| compound | symmetry | case | functional | remark | result |
|---|---|---|---|---|---|
| Al2Ca | Fd-3m, No. 227 | site-exchange disorder, long-range order parameter 0.76, where 1 is ordered and 0 random | r2SCAN on PBEsol geometries | - | density of states at the Fermi level 0.45 states/(eV atom); per-atom energy increase over the pristine crystal 0.147 eV per atom |
| niobium monoarsenide | I4_1md, No. 109 | isolated [100] wire in vacuum, 0.44 nm in diameter,, 3 atoms per repeat, as NbAs2 | PBEsol on rescaled r2SCAN geometries | - | density of states at the Fermi level 0.710 states/(eV atom) |
| platinum monosilicide | Pnma, No. 62 | freestanding 0.6 nm thick membrane with (001) surface orientation, made, 8 atomic layers, both faces Si-terminated and cut 0.66 Å above the next Pt layer | PBEsol on rescaled r2SCAN geometries | - | density of states at the Fermi level 0.460 states/(eV atom) |
| copper | Fm-3m, No. 225 | freestanding 3.03 nm thick membrane with (110) surface orientation, made, 24 atomic layers | RPBE on rescaled r2SCAN geometries | - | density of states at the Fermi level 0.301 states/(eV atom) |
| ScAl | Pm-3m, No. 221 | random vacancies on the Sc sublattice, 6.1 per 100 lattice sites, or 12% of the Sc sites | GGA-PBEsol | - | density of states at the Fermi level 0.54 states/(eV atom) |
| CoSi | P213 | free-standing 2.41 nm thick (100) film, 44 atomic layers, both faces Co/Si-terminated and cut 0.87 Å above the next Co/Si layer | r²SCAN | magnetic here, unlike the bulk, perhaps spuriously; functionals differ widely on its moments | density of states at the Fermi level 0.209 states/(eV atom) |
| amorphous Mo5Si3 | - | melt-quenched | GGA-PBEsol | a learned potential made the glass | N(E_F) 0.65 states/(eV atom); energy above the I4/mcm crystal 0.319 eV/atom |
| moly disilicide | I4/mmm, No. 139 | freestanding 1.13 nm thick membrane with (110) surface orientation, made, 5 atomic layers, with 5.6 H atoms/nm² adsorbed in an ordered layer on the top face | PBEsol on rescaled r2SCAN geometries | - | DOS(E_F) normalised by the number of atoms in the conductor 0.314 states/(eV atom) |